Simulation summary

crystal	space group	system	functional	remark	result
Al2O3	Pbcn	interstitial H, in the growth that favours it most	r²SCAN with HSE06 band edges	-	formation energy with Fermi level at valence band top (charge +1) -1.36 eV; formation energy with Fermi level at valence band top (charge 0) 5.03 eV; formation energy with Fermi level at valence band top (charge -1) 9.62 eV
Rb<sub>4</sub>Fe<sub>2</sub>S<sub>5</sub>	P-1	(110)-oriented surface, terminated by Rb over 2 Rb	r²SCAN+rVV10	-	outer atoms move out from slab middle (Rb) -0.05 Å
Ba<sub>2</sub>CaMoO<sub>6</sub>	Fm-3m	(100)-oriented surface, terminated by O over 2 Ba, from the bulk band edges	HSE06	-	electron affinity 1.9 eV
double perovskite LiLa<sub>2</sub>SbO<sub>6</sub>	-	(10-1)-oriented surface, terminated by O over O and O, from the bulk band edges	r2SCAN	-	electron affinity 1.6 eV
polar orthorhombic hafnium oxide	Pca2<sub>1</sub>	complex of fluorine on the oxygen site and magnesium on the hafnium site	HSE06	the host may rearrange around F_O–Mg_Hf(+2); a lower state of F_O–Mg_Hf(+2) may be missing; the host may rearrange around Mg_Hf(+1)	binding energy (positive if they attract) (F_O(+1) + Mg_Hf(+1) → F_O–Mg_Hf(+2)) 0.43 eV
Ce<sub>5</sub>Tl<sub>3</sub>	I4/mcm	(110)-oriented surface, terminated by half a layer of Tl over 2 Ce	r2SCAN	-	tensile surface stress averaged over directions 1.2 N/m
chromium potassium sulfate (KCr(SO<sub>4</sub>)<sub>2</sub>)	P-3	(Cr_K + K_Cr) defect complex, charge: 0	r²SCAN+U	ends as another defect, in which an exchanged atom lies far from the site that it was given	energy to exchange two nearby atoms 5.20 eV
tetragonal dysprosium niobate	-	dysprosium vacancy defect	r²SCAN with HSE06 band edges	further charges may be stable; 4f levels left out	transition level above valence band (-1/-2) 1.27 eV; transition level below conduction band (-1/-2) 4.18 eV; transition level above valence band (-2/-3) 1.31 eV; transition level below conduction band (-2/-3) 4.15 eV